DFT results

Task: estimate the rVV10 result for C18H12N2O2 in C2 (under 6 GPa).
Answer: lowest optical phonon at the zone centre (negative if imaginary) 72.86 cm⁻¹

Q: What does SevenNet-0 (machine-learned potential) give for intermetallic IrAu5 in Cmmm?
A: The lowest optical phonon at the zone centre (negative if imaginary) is 48.04 cm⁻¹.

Q: What does SevenNet-0 (machine-learned potential) give for Y2ScMo9 in R-3m?
A: The lowest optical phonon at the zone centre (negative if imaginary) is -50.49 cm⁻¹.

Q: What does PBEsol give for intermetallic AuCuIn2 in P-6m2?
A: The lowest optical phonon at the zone centre (negative if imaginary) is 53.70 cm⁻¹.

Q: What does PET-OMat-S (machine-learned potential) give for intermetallic CoAg8 in I4/mmm?
A: The lowest optical phonon at the zone centre (negative if imaginary) is 77.68 cm⁻¹.

Q: What does r²SCAN+rVV10 give for ordered PbS0.5Se0.5 in R3m?
A: The lowest optical phonon at the zone centre (negative if imaginary) is 40.33 cm⁻¹.

Q: What does rev-vdW-DF2 give for SrAlGe (strontium aluminum germanide) in P-6m2?
A: The lowest optical phonon at the zone centre (negative if imaginary) is 18.92 cm⁻¹.

Task: estimate the EAM (force field) result for intermetallic Ni3PtCu4 in P2/m.
Answer: lowest optical phonon at the zone centre (negative if imaginary) 87.90 cm⁻¹

Task: estimate the PET-OMAD-S+D3(BJ) (machine-learned potential) result for C4H4N8O2 in P21/c (under 4.5 GPa).
Answer: lowest optical phonon at the zone centre (negative if imaginary) 75.84 cm⁻¹

Q: What does SevenNet-l3i5 (machine-learned potential) give for intermetallic Ti7Mo6 in R-3m?
A: The lowest optical phonon at the zone centre (negative if imaginary) is 69.88 cm⁻¹.

Task: estimate the rVV10 result for Ge8H26Al2N4 in P-1.
Answer: lowest optical phonon at the zone centre (negative if imaginary) 19.54 cm⁻¹

Task: estimate the MACE-MPA-0 (machine-learned potential) result for intermetallic Ti2TaAl in P4/mmm.
Answer: lowest optical phonon at the zone centre (negative if imaginary) 162.1 cm⁻¹